DFT results

Calculations on trigonal NiRhGa (P-3m1, trigonal) with DFT (r2SCAN) yield a largest atomic moment of 0.70 μB, a magnetisation of 0.00 T, a size of the spin polarisation at Fermi level of 0.00 % and a lead of parallel spins over the best other order of -19 meV per magnetic atom.
With DFT (r2SCAN), we obtain for the tetragonal Ta3Pd7Au2(116) surface (I4/mmm, tetragonal) a work function of 4.8 eV.